First-principles data

At the r2SCAN meta-GGA level, TiBaO3 (#11) shows a u_rms(Ba) along a at 298 K of 0.107 Å, a root mean square displacement (RMSD) of Ba along the crystallographic b axis at 298 K of 0.114 Å, an rms thermal displacement of Ba atoms parallel to c at 298 K of 0.093 Å, a u_rms(Ti) along a at 298 K of 0.100 Å, a root mean square displacement (RMSD) of Ti along the crystallographic b axis at 298 K of 0.078 Å and an rms thermal displacement of Ti atoms parallel to c at 298 K of 0.096 Å.